Calculated properties

[hybrid DFT (HSE06)] TiSn3O8 (Immm, no. 71): V/N = 12 Å³ per atom
[G0W0@r2SCAN (with r2SCAN's spin-orbit coupling added)] Sr3PbSeS3 (P4/mmm, no. 123): theoretical minimum direct band gap (G0W0+SOC) = 1.50 eV, theoretical difference between the direct and fundamental band gaps (G0W0+SOC) = 0.00 eV
[DFT (r2SCAN)] double perovskite Eu2HoTaO6 (remark: without scattering by spins): phononic thermal conductivity κ_ph parallel to the crystallographic a axis at room temperature from the BTE at the r2SCAN level = 3.71 W m⁻¹ K⁻¹, b-axis κ_l at room temperature obtained by solving the BTE with the r²SCAN functional = 4.01 W m⁻¹ K⁻¹, lattice thermal conductivity κ_L in the c direction at room temperature from the phonon BTE with the r2SCAN functional = 4.12 W m⁻¹ K⁻¹, mean κ_lat at room temperature with no phonon–isotope scattering (r2SCAN phonon BTE) = 3.97 W m⁻¹ K⁻¹, max. principal κ_L (300 K, BTE, r2SCAN) = 4.18 W m⁻¹ K⁻¹
[hybrid DFT (HSE06)] Ga2Al3SeI9 (R-3, no. 148): theoretical direct band gap = 4.05 eV